Computed values

V_O in a-InGaZnO₄ (cooling rate 3 K/ps), 168-atom sample no. 8, Fermi level at the conduction band minimum, against ½O2
functional: DFT-r2SCAN
remark: a learned potential made the glass; not checked against measurements
defect formation energy at the lowest-energy site, q = 0: 2.83 eV